DFT results

With PBEsol ΔSCF on r2SCAN+rVV10 geometries, we obtain for a surface Si atom (bonded to 3 N, and to F of the adsorbate; 0.4 Å below the adsorbate-free surface's top heavy atom; one of 2 alike) beside reacted SiF4 (split into F3Si (on N and Si) and F (on Si)) on pristine (0001) facet of β-phase Si3N4 (coverage 0.67 × 10¹⁴ cm⁻²) (remark: its lab check passed, but had no case like this; the surface is metastable, as it has a lower form; other products may be lower) a core-level Si 2p3/2 binding energy (from the vacuum level of the adsorbate-free surface, calibrated to one measured line) of 107.53 eV and a core-level Si 2p3/2 binding-energy shift (relative to the substrate's own line) of 0.81 eV.

Calculations on a Si atom (in SiH4, which has no bond to the surface; bonded to 4 H) of reacted Si2H6 (split into H4Si (with no bond to the surface) and FH2Si (with F from the slab, on Si)) on Si(100)-(2×1), with one F on each dimer atom (coverage 0.85 per nm²) with PBEsol ΔSCF on r2SCAN+rVV10 geometries (remark: its lab check passed, but had no case like this; other products may be lower) yield a core-level Si 2p3/2 binding energy (from the vacuum level of the adsorbate-free surface, calibrated to one measured line) of 106.45 eV and a core-level Si 2p3/2 binding-energy shift (relative to the substrate's own line) of 0.82 eV.

Calculations on a surface Si atom (bonded to Si and 2 Ge, and to O of the adsorbate; 0.6 Å below the adsorbate-free surface's top heavy atom) beside intact adsorbed O2 on p(2×2) asymmetric-dimer phase of clean Si0.5Ge0.5(100) (coverage 0.82 × 10¹⁴ cm⁻²) with PBEsol ΔSCF on r2SCAN+rVV10 geometries (remark: one random arrangement of the alloy; at best metastable, as a reacted form is lower) yield a core-level Si 2p3/2 binding energy (from the vacuum level of the adsorbate-free surface, calibrated to one measured line) of 104.59 eV and a core-level Si 2p3/2 binding-energy shift (relative to the substrate's own line) of 0.30 eV.

Calculations on a Si atom (in Cl5Si2; bonded to 2 Cl and Si, and to Al of the surface) of reacted Si2Cl6 (split into Cl5Si2 (on Al) and Cl (on Al)) on bare Al(111) surface (coverage 0.91 × 10¹⁴ cm⁻²) with r2SCAN ΔSCF on r2SCAN+rVV10 geometries (remark: its lab check passed, but had no case like this; other products may be lower) yield a core-level Si 2p3/2 binding energy (from the Fermi level, calibrated to one measured line) of 101.05 eV.

Calculations on a Si atom (in C2H8NSi; bonded to 2 H and N, and to O of the surface) of the adsorbed product of the step O-SiH2(NEt2)* → O-SiH2(NHEt)* + CH2=CH2 (earlier: SiH2(NEt2)2 binds at O-H and loses NEt2 as HNEt2) on amorphous SiO2 bearing 4.1 OH groups per square nanometer (coverage 0.69 × 10¹⁴ cm⁻²) with PBEsol ΔSCF on r2SCAN+rVV10 geometries (remark: its lab check passed, but had no case like this; one small patch, and a learned potential made the glass; the surface is metastable, as it has a lower form; the product may have lower forms) yield a core-level Si 2p3/2 binding energy (from the vacuum level of the adsorbate-free surface, calibrated to one measured line) of 107.42 eV and a core-level Si 2p3/2 binding-energy shift (relative to the substrate's own line) of -1.17 eV.

Calculations on a Si atom (in SiH3; bonded to 3 H, and to N of the surface) of the adsorbed product of the step SiH3(NSi2H6) → SiH3* + NSi2H6* on clean TiN(100) slab (coverage 0.86 × 10¹⁴ cm⁻²) with PBEsol ΔSCF on r2SCAN+rVV10 geometries (remark: its lab check passed, but had no case like this; the program warned about the relaxation's electronic state; the product may have lower forms) yield a core-level Si 2p3/2 binding energy (from the Fermi level, calibrated to one measured line) of 101.58 eV.

Calculations on a surface Si atom (bonded to 2 Si and 3 Ti, and to S of the adsorbate; 0.1 Å below the adsorbate-free surface's top heavy atom) beside reacted SOCl2 (split into S (on Si and Ti), O (on Si and Ti) and 2 × Cl (on Ti)) on bare C54-TiSi2(001) (coverage 0.64 per nm²) with PBEsol ΔSCF on r2SCAN+rVV10 geometries (remark: its lab check passed, but had no case like this; the thin slab distorts; the surface is metastable, as it has a lower form; other products may be lower) yield a core-level Si 2p3/2 binding energy (from the Fermi level, calibrated to one measured line) of 99.80 eV and a core-level Si 2p3/2 binding-energy shift (relative to the substrate's own line) of 0.65 eV.

Calculations on a Si atom (bonded to 3 C and Cl) of intact adsorbed SiMe3Cl on bare amorphous Al2O3 (coverage 0.90 per nm²) with PBEsol ΔSCF on r2SCAN+rVV10 geometries (remark: its lab check passed, but had no case like this; one small patch, and a learned potential made the glass; at best metastable, as a reacted form is lower) yield a core-level Si 2p3/2 binding energy (from the vacuum level of the adsorbate-free surface, calibrated to one measured line) of 107.38 eV.

With r2SCAN ΔSCF on r2SCAN+rVV10 geometries, we obtain for a Si atom (bonded to 3 H and N) of intact adsorbed SiH3(NiPr2) on pristine p(2×2)-reconstructed Ge(100) with buckled dimers (coverage 0.78 × 10¹⁴ cm⁻²) (remark: its lab check passed, but had no case like this) a core-level Si 2p3/2 binding energy (from the vacuum level of the adsorbate-free surface, calibrated to one measured line) of 106.03 eV.